Task: estimate the r²SCAN+rVV10 result for one H2O molecule in low-density SiO2 glass (single-cell bottleneck in a ring containing 7 silicon and 7 oxygen atoms, center-to-nearest-atom distance 2.38 Å in the pristine glass, closest approach 1.89 Å between H and O) (remark: the glass is a bond-switching model; one of the path's saddles is unconfirmed, so the barrier may be too low; a lower path may be missing).
Answer: length of the hop over the barrier 4.2 Å, largest net move of an atom of the glass in the hop over the barrier 0.5 Å, barrier of that single hop from its shallower side (at coarser settings) 0.29 eV and barrier of that single hop from its deeper side (at coarser settings) 0.37 eV